Simulation summary

Within DFT (r2SCAN), Sc-doped t-Hf0.5Zr0.5O2 (P42/nmc) with 6.25% cation substitution, 1.56% charge-compensating and 1.56% uncompensated O vacancies per O site (zero pressure, one Hf15Zr15Sc2O62 SQS) (remark: not checked against measurements) is found to have a shortest edge of the pseudocubic cell of 5.078 Å, a middle edge of the pseudocubic cell of 5.081 Å and a longest edge of the pseudocubic cell of 5.185 Å.
Within r2SCAN with HSE06 band edges, interstitial As in rutile MgF2 (P42/mnm) (with the pure elements as reservoirs) (remark: a lower state may be missing; not checked against measurements) is found to have a formation energy with Fermi level in mid gap of 6.11 eV and a most stable charge with Fermi level in mid gap of 1 e.
threefold-coordinated Si atom bonded to two Si and one O, close to the interface of HfO2/SiO2 on Si(001) (0.5 Å into the Si from interface 4, the lower (001) face of Si against SiO2, total charge 0, reaction: Si-H + H′2 → Si-H′ + HH′) was studied in HSE06 + transition-state theory with a kT/h prefactor (remark: one path at one site in one model; this method missed its lab check), where its log10 of the zero-point-corrected reverse rate per second (at 125 °C) equals -15.6 and its log10 of the zero-point-corrected reverse rate per second (at 400 °C) equals -3.7.
a proton bound to N at the 180° domain wall on (10-10) in wurtzite AlN (the zigzag inversion boundary IDB*, charge +1, one defect per 185 Å² of wall) was studied in r2SCAN+rVV10, where its shortest bond of H (at its best place at the wall) equals 1.02 Å, its Bader charge of H (at its best place at the wall) equals 0.27 e, its shortest bond of H (in its preferred domain) equals 1.01 Å and its Bader charge of H (in its preferred domain) equals 0.23 e.
Within LAK on r2SCAN geometries, an In atom (bonded to 5 O; 2.62 Å from the defect) at interstitial H (charge +1; as a hydroxyl; nearest metals Ga at 2.4 Å, Ga at 2.6 Å, In at 2.6 Å, Ga at 2.8 Å and Ga at 2.9 Å) in amorphous oxide with a metal composition of In:Ga:Zn = 1:4:1 (remark: such values missed their lab check, which had only other elements; a learned potential made the glass; includes a lasting rearrangement of the glass) is found to have a quadrupole coupling C_Q of ¹¹⁵In of 225 MHz.
Within transition-state theory on HSE06-D3(BJ)//r2SCAN+rVV10, the etch step (*Si)2(*SiBr)SiBr + Br2(g) → (*Si)(*SiBr)SiBr2 + *SiBr (Br2 breaking the Si-Si back bond) on (2×1)-reconstructed Si(100) carrying one Br on every dimer atom (lateral cell area of 1.18 nm²) (remark: r2SCAN+rVV10 missed its lab check on barriers; a lower path may exist) is found to have a log10 of the rate of crossing the barrier in s⁻¹ (from the gas at 1 Torr, per free site, 25 °C) of -32.9, a log10 of the rate of crossing the barrier in s⁻¹ (from the gas at 1 Torr, per free site, 250 °C) of -17.9, a log10 of the rate of crossing the barrier in s⁻¹ (from the gas at 1 Torr, per free site, 600 °C) of -9.8, a log10 of the rate constant of crossing the barrier in s⁻¹ (from the adsorbed state, 25 °C) of -26.9, a log10 of the rate constant of crossing the barrier in s⁻¹ (from the adsorbed state, 250 °C) of -10.2 and a log10 of the rate constant of crossing the barrier in s⁻¹ (from the adsorbed state, 600 °C) of -1.3.
Within transition-state theory on optB88-vdW//r2SCAN+rVV10, the reaction [C2H5O]* + MoCl5 → Cl* + [C2H5O]MoCl4 at a full inhibitor layer of ethanol (bound by EtOH + OH* → C2H5O* + H2O; 3.4 per nm²), less one molecule per cell, on amorphous SiO2 surface bearing 4.1 OH groups per nm² (A = 1.45 nm², P = 10 Pa) (remark: not checked against measurements; one patch of a glass that a learned potential made; the slab has a lower form; with estimated vibrations) is found to have a log10 of the net rate per site in s⁻¹, ignoring competing reactions (250 °C) of -3.6, a log10 of the net rate per site in s⁻¹, ignoring competing reactions (400 °C) of -2.9 and a log10 of the net rate per site in s⁻¹, ignoring competing reactions (550 °C) of -2.5.
The removal of one surface atom as CuI(g) on Cu(100) + 7.9 I/nm² (adsorbed on the bare surface) (lateral cell area of 1.01 nm²) was studied in RPBE//r2SCAN+rVV10 (remark: not checked against measurements; a rebuilt layer, which a real surface needn't reach; an upper bound), where its removal energy (at the easiest site found, with any ligands taken from the surface) equals 1.42 eV.
AlMe3 adsorbed on bare bixbyite In2O3(111) (coverage 0.56 per nm², reacted: split into AlCH3 (on O) and C2H6 (unbound), 2 Al-C bonds opened and 1 C-C bond formed) was studied in r2SCAN+rVV10 (remark: not checked against measurements; electrons probably enter the slab's conduction band, so it's sensitive to the cell and method; counts from the monomer, though the vapour can be largely dimers; other products may be lower), where its reactive adsorption energy from the gas (negative if exothermic) equals -4.35 eV.
Within B2GP-PLYP-D3(BJ)//ωB97X-D3(BJ), the Sn(OH)2⁺ + OH + 2e⁻ channel in electron ionization of gas-phase Sn(OH)3 (remark: not checked against measurements) is found to have a thermochemical threshold energy at 0 K of 11.20 eV.
wurtzite ZnO ((0001) film at -2% biaxial strain, uniform polarization reversal through the layered hexagonal structure) was studied in DFT (r2SCAN) (remark: the same calculation in r2SCAN+rVV10 missed its lab check; real films switch at far lower fields), where its intrinsic coercive field from the path's steepest slope (forward) equals 40.5 MV/cm and its intrinsic coercive field from the path's steepest slope (backward) equals 40.5 MV/cm.
the reaction OsOF2(g) → OsOF(g) + F(g) was studied in r2SCAN-D4//ωB97X-D3(BJ) (remark: not checked against measurements), where its bond dissociation energy at 0 K equals 5.18 eV.
the CCHCHCHC adsorbate on Ru(10-11) was studied in rev-vdW-DF2 (remark: this method missed its lab check), where its formation energy (against CH4(g) and H2(g)) equals 3.55 eV.
Within PBEsol on r2SCAN geometries, vacancy-mediated cobalt diffusion in ZrN (Fm-3m, No. 225) (substitutional on the Zr site, paired with V_Zr) (remark: the same calculation in r2SCAN missed its lab check) is found to have an activation energy of diffusion at a fixed vacancy concentration of 2.53 eV.
Within DFT (PBEsol), a 4-atom Pt cluster on monolayer MoS2 (lowest form found, unreacted with the surface) (remark: the same calculation in r2SCAN+rVV10 missed its lab check; the program warned about an electronic state) is found to have a binding energy per atom against free atoms (positive if bound) of 4.32 eV.
Within PBEsol on r2SCAN geometries, Pd on Ta's site at the coherent twin boundary on (112) in Ta (Im-3m) (after sliding sideways from the ideal structure) (remark: not checked against measurements) is found to have a segregation energy (on the site nearest the fault plane, negative if bound) of 0.010 eV.